Calculated properties

* Au4 Cs1 Y1 in P6/mmm, no. 191: r2SCAN meta-GGA V/N 28.2 Å3/atom
* Ti3C in P-3m1, (10-12) surface: r2SCAN meta-GGA workfunction 3.96 eV